- KMgInAs2 (P3m1): HSEsol magnetic moment 0.00 Bohr magnetons per atom
- Li2FeO4 (I-42d): r2SCAN+U magnetic moment 0.00 Bohr magnetons per atom
- Lu₂AgTaO₆ (R3): r2SCANh magnetic moment 0.00 Bohr magnetons per atom
- Y3Fe7Ni2 (R-3m): r²SCAN magnetic moment 1.33 Bohr magnetons per atom
- BaSiO₃ (R3̄m): GGA-PBE magnetic moment 0.00 Bohr magnetons per atom
- Ba₃Zr₂O₅(O₂)₂ (Immm): r2SCAN+rVV10 magnetic moment 0.00 Bohr magnetons per atom
- LuScBe₂Ga₂ (P6̄m2): r²SCAN magnetic moment 0.00 Bohr magnetons per atom
- V₂ReNi (Fm3̄m): r²SCAN magnetic moment 0.69 Bohr magnetons per atom
- B₉P₁₁ (Pm): r2SCAN+rVV10 magnetic moment 0.00 Bohr magnetons per atom
- Cr₄CN₃ (P6̄m2): GGA-PBE magnetic moment 0.00 Bohr magnetons per atom
- Li₄As₂O₇ (C2): GGA-PBE magnetic moment 0.00 Bohr magnetons per atom
- Sr₂PdH₄ (R3m): r2SCAN+rVV10 magnetic moment 0.00 Bohr magnetons per atom
- Ni₃PbC (Pm3̄m): r²SCAN magnetic moment 0.00 Bohr magnetons per atom
- CdIn2Te4 (I-42m): r2SCAN+rVV10 magnetic moment 0.00 Bohr magnetons per atom
- TlYTe₂ (R3̄m): HSE magnetic moment 0.00 Bohr magnetons per atom
- Na₃Mn₂O₂S₂ (C2): r²SCAN magnetic moment 0.00 Bohr magnetons per atom